At the r2SCAN level, interstitial chlorine at the interface of germanium grown on (110)-oriented silicon (at a coverage of 1.59 × 10¹⁴ atoms cm⁻²) (remark: another sort of site lies lower) shows a segregation energy (from the interior of Si) of -0.12 eV, a segregation energy (from the interior of Ge) of 0.00 eV and a partition energy (inside Ge less inside Si) of -0.12 eV.

At the HSE06 level, N occupying the Si site at the junction of C49 TiSi₂(131) with Si(111) (at a coverage of 1.3 × 10¹⁴ atoms cm⁻²) (remark: another sort of site lies lower; a nearly equal site gives another shift; the reference site may not be converged; this method puts another site lower; an idealized interface; the same calculation in r2SCAN failed its lab check) shows a segregation energy (from the interior of Si) of -1.56 eV, a segregation energy (from the interior of C49-TiSi2) of -1.50 eV and a partition energy (inside C49-TiSi2 less inside Si) of -0.06 eV.

At the HSE06 level, NiGe(010)/Ge(001) contact with Ga dopant atoms on interfacial Ge sites (at a coverage of 1.55 × 10¹⁴ atoms cm⁻²) (remark: an idealized interface; the same calculation in r2SCAN failed its lab check) shows a segregation energy (from the interior of Ge) of -0.80 eV, a segregation energy (from the interior of NiGe) of -0.14 eV and a partition energy (inside NiGe less inside Ge) of -0.66 eV.

At the r2SCAN level, N in place of C at the interface of TiC(111) on 4H-SiC(000-1) (3.05×10¹⁴ per cm²) (remark: a lone dopant may differ; an idealized interface; this method failed its lab check on Si and Ge) shows a segregation energy (from the interior of 4H-SiC) of -1.92 eV, a segregation energy (from the interior of TiC) of 0.58 eV, a partition energy (inside TiC less inside 4H-SiC) of -2.50 eV and a shift of the electron barrier (doped less clean) of 0.03 eV.